amorphous gallium-zinc oxide (5:1 Ga:Zn), Ga atom (bonded to 5 O; to 4 O without the defect; 3.37 Å from the defect) at interstitial H (charge -1; as a hydroxyl; nearest metals Ga at 2.5 Å, Ga at 2.5 Å, Ga at 2.5 Å, Zn at 2.6 Å and Ga at 3.2 Å) by LAK on r²SCAN geometries (remark: such values missed their lab check; a learned potential made the glass; metals trap two of the electrons) → gallium-71 quadrupolar coupling C_Q -21.1 MHz
amorphous Ga-Zn oxide (Ga:Zn = 2:1), Ga atom (bonded to 4 O; 2.71 Å from the defect) at interstitial H (charge -1; as a hydroxyl; nearest metals Ga at 2.4 Å, Zn at 2.7 Å, Ga at 2.7 Å, Ga at 3.0 Å and Zn at 3.1 Å) by r²SCAN (remark: such values missed their lab check; a learned potential made the glass; metals trap two of the electrons) → gallium-71 quadrupolar coupling C_Q 7.9 MHz, EFG tensor asymmetry 0.38
amorphous indium-gallium oxide (1:5 In:Ga), Ga atom (bonded to 4 O; 2.74 Å from the defect) at an O vacancy holding one H (charge +1; as H on metal; the missing O was bonded to 1 In and 2 Ga; nearest metals Ga at 1.7 Å, In at 2.2 Å, Ga at 2.8 Å, Ga at 3.0 Å and Ga at 3.3 Å) by r²SCAN (remark: such values missed their lab check; a learned potential made the glass; includes a lasting rearrangement of the glass) → gallium-71 quadrupolar coupling C_Q 24.7 MHz, EFG tensor asymmetry 0.36